When a Zr-on-Ca substitution in Al2Ni3Ca [P6/mmm] (1 in 6) is calculated with GGA-PBEsol, the density of electronic states g(E) within roughly 0.4 eV on either side of the Fermi level is 0.496 states/eV per atom.
When a neutral In vacancy in Sc2InS4 [I41/amd] (28-atom cell, from the pure elements) is calculated with GGA-PBEsol, the E_form is -0.34 eV.
We ran DFT-LDA on a Ge-on-Al substitution (next to 8 Al and 4 Cu) in Al7Cu [Cm] (1 in 42) (remark: doubtful: it includes the strain energy of another functional's geometry) and found that its substitutional energy is 0.44 eV.
We ran DD-r2SCANH on MoAl2Sr3O9 [P-3m1] and found that its computed largest eigenvalue gap in the neighborhood of the Fermi level is 3.326 eV and its computed HOMO-LUMO energy gap ΔEHL is 3.326 eV.
When the (110) facet of La4SrSe5 [I4/mmm] (12.1 Å film) is calculated with r2SCAN+D3(BJ), the work function φ is 2.30 eV.
We ran HSE on the (100) facet of ordered Si0.5Ge0.5 [Pmma] (7.8 Å film, hydrogen-capped) and found that its ionization energy is 4.87 eV.
When Al4CoGd2Ge2 [I4/mmm] is calculated with r²SCAN, the magnetic moment per atom is 1.58 μB per atom.
When AlRhRuSi [F-43m] is calculated with GGA-PBEsol (remark: without LO-TO splitting), the highest phonon wavenumber at q = 0 (without LO–TO splitting) is 339 cm⁻¹.
When the (100) surface of Ti2Ag [I4/mmm] (7.3 Å film) is calculated with GGA-PBEsol, the specific surface energy is 2.10 J/m2.
We ran r²SCAN on the (100) facet of CuPdSrAsSb [P4/nmm] (6.8 Å film) (remark: doubtful) and found that its density of electronic states g(E) within roughly 0.2 eV on either side of the Fermi level is 0.567 states/eV per atom.
When the (110) surface of Mg2GeSiN4 [Pmn21] (8.4 Å film) is calculated with HISS, the ionization energy is 5.50 eV.
When the (010) surface of Ti2Ni2GeSi [Pmc21] (7.0 Å film) is calculated with HISS, the work function φ is 4.05 eV.
When a neutral Li antisite on the Nb site in Nb2Ba3LiO9 [P-3m1] (30-atom cell, from the pure elements) is calculated with r²SCAN, the E_form is 13.38 eV.
When Zr substituting for Ti (site 1 of 2) in HfTi2SiC4 [P3m1] (1 in 8) is calculated with r²SCAN, the substitutional energy is 0.21 eV.
We ran HSE on the (100) facet of InMg2SrGe [I4mm] (6.8 Å film) and found that its computed energy gap is 0.00 eV.
When a Cd-on-Bi substitution in rhombohedral AlBiO3 (1 in 8) is calculated with HSE (remark: doubtful: a missing or small moment may come from starting with too little spin, or none), the computed HOMO-LUMO energy gap ΔEHL is 0.000 eV.
When the (311) surface of PtIn2 [Fm-3m] (5.8 Å film) is calculated with HSE, the density of electronic states g(E) within roughly 0.2 eV on either side of the Fermi level is 0.534 states/eV per atom.
When a (110)-oriented film of AlPt2Ti (about 8 Å thick, with Sn for the outermost Al) is calculated with r²SCAN, the work function φ is 4.36 eV.
When a neutral S vacancy defect in Co2FeS4 [I4_1/amd] (28-atom cell) is calculated with rMS-RPBEl, the density of electronic states g(E) within roughly 0.4 eV on either side of the Fermi level is 0.500 states/eV per atom, the spin polarization near EF is -17.25 %, the net spin magnetisation per cell is 11.81 μ_B and the maximum local spin moment is 3.122 μ_B.
When Bi2SrO4 [C2/m] is calculated with DD-RSH-CAM, the computed largest eigenvalue gap in the neighborhood of the Fermi level is 4.480 eV and the computed HOMO-LUMO energy gap ΔEHL is 4.480 eV.
When the (10-10) facet of InPdHf [P-62m] (13.1 Å film) is calculated with HSE, the computed energy gap is 0.00 eV.
When the (11-20) facet of Ga3NPSb [P3m1] (3.7 Å film) is calculated with v2-sregTM, the computed energy gap is 1.94 eV.
When Mg4CdTe5 [R3m] is calculated with PET-MAD-S 1.6 (machine-learned potential) (remark: without LO-TO splitting), the highest phonon wavenumber at q = 0 (without LO–TO splitting) is 290 cm⁻¹.
When a Fe-on-W substitution in WO3 [P-42_1m] (1 in 8) is calculated with vdW-DF-cx, the net spin magnetisation per cell is 3.999 μ_B and the maximum local spin moment is 1.834 μ_B.
We ran HSE on a Cu-on-Ge substitution (next to 1 S and 5 Te) in Ge6SSeTe4 [Pm] (1 in 24) (remark: doubtful: this method may have relaxed the cell to another structure than the given one) and found that its substitutional energy is 0.01 eV.
We ran r²SCAN on MgAs2O6 [P-31m] and found that its formation energy from the elements is -1.82 eV atom⁻¹.
When a neutral Ga self-interstitial in GaPd2CaGe [P4/nmm] (30-atom cell) is calculated with r2SCAN+SOC, the density of electronic states g(E) within roughly 0.4 eV on either side of the Fermi level is 0.453 states/eV per atom.
When Pt substituting for Pd (10-fold site) in ScPd7P2 [I4/mmm] (1 in 35) is calculated with mBEEF, the density of electronic states g(E) within roughly 0.4 eV on either side of the Fermi level is 0.351 states/eV per atom.
When the (010) facet of Al6NiTi [C2/m] (5.9 Å film) is calculated with DFT-LDA, the density of electronic states g(E) within roughly 0.2 eV on either side of the Fermi level is 0.652 states/eV per atom.
We ran r2SCAN+D3(BJ) on a Li-on-Mg substitution in MgSO4 [Pmn2_1] (1 in 4) and found that its net spin magnetisation per cell is 1 μ_B and its maximum local spin moment is 0.127 μ_B.
We ran HSE on a Mo-on-Sc substitution in AlB2-type ScB2 [P6/mmm] (1 in 18) and found that its substitutional energy is 0.10 eV.
When the (10-10) facet of CrHf2B6 [P6/mmm] (9.2 Å film) is calculated with SevenNet-0 (machine-learned potential), the specific surface energy is 2.88 J/m2.